Computed values

## tetragonal SrLaY₂Co in P4/mmm, #123, neutral Y-on-Sr antisite defect (YSr), 30 atoms/cell
HSE06 results
average DOS within approximately ±0.4 eV of the Fermi level: 0.902 states/eV per atom

## tetragonal Ba₂CuN₂ in I4/mmm, #139, Rb on the Ba site (RbBa), 1 of 10 replaced
SCAN+rVV10 results
average DOS within approximately ±0.4 eV of the Fermi level: 0.611 states/eV per atom

## hexagonal Hf₃Zr₃In in P6₃/m, #176
r²SCAN+SOC results
average DOS within approximately ±0.4 eV of the Fermi level: 0.937 states/eV per atom

## monoclinic MgHf₂Ni₉ in C2/m, #12, Fe on the Ni site (FeNi) (site 2 of 3), 1 of 27 replaced
PBEsol results
average DOS within approximately ±0.4 eV of the Fermi level: 0.961 states/eV per atom
spin polarization near EF: -13.69 %
total spin magnetic moment of the cell: 5.932 μ_B
largest single-site spin moment (m_max): 2.763 μ_B

## tetragonal MgTiCu₄In₂ in P4/mmm, #123, Sc on the Ti site (ScTi), 1 of 4 replaced
r2SCAN results
average DOS within approximately ±0.4 eV of the Fermi level: 0.329 states/eV per atom

## MnV3Cr3Ru in Pmmm
AM05 results
average DOS within approximately ±0.4 eV of the Fermi level: 0.780 states/eV per atom

## tetragonal CaMg₆Y in P4/mmm, #123, Li on the Mg site (LiMg) (site 1 of 2), 1 of 24 replaced
MS0 results
average DOS within approximately ±0.4 eV of the Fermi level: 0.648 states/eV per atom

## cubic Hf₂Rh in Fd3̄m, #227, Nb on the Hf site (NbHf) (6-fold site), 1 of 16 replaced
r2SCAN results
average DOS within approximately ±0.4 eV of the Fermi level: 0.844 states/eV per atom